{"formula": "Ge(100)-(2×1) fully covered by OH–Ge–Ge–H dimers, all oriented the same way within the row", "case": "etch step (*Ge)2(*GeH)Ge(OH) + HF(g) → (*Ge)(*GeH)GeF(OH) + *GeH (HF breaking the Ge-Ge back bond), at the Ge coordinated before reaction to one O (1.80 Å) and three Ge (2.44, 2.45, 2.52 Å), the 2.44 Å bond breaking, 1.28 nm² cell", "xc": "rev-vdW-DF2//r²SCAN+rVV10", "remark": "r2SCAN+rVV10 missed its lab check on barriers", "activation barrier (from the adsorbed state) [eV]": 1.74, "transition-state energy (relative to the separated reactants) [eV]": 0.95, "reverse barrier [eV]": 0.99}
{"formula": "α-cristobalite SiO2(101) with 4.9 single silanols per nm²", "case": "reaction O-H* + GeCl4 + pyridine → O-GeCl3* + pyridine·HCl (first ligand exchange), 1.63 nm² cell", "xc": "rev-vdW-DF2//r²SCAN+rVV10", "remark": "r2SCAN+rVV10 missed its lab check on barriers", "activation barrier (from the adsorbed state) [eV]": 0.49, "transition-state energy (relative to the separated reactants) [eV]": -0.82, "reverse barrier (from an intermediate) [eV]": 0.79, "overall barrier (largest rise from any state to a later one, desorption included) [eV]": 1.36}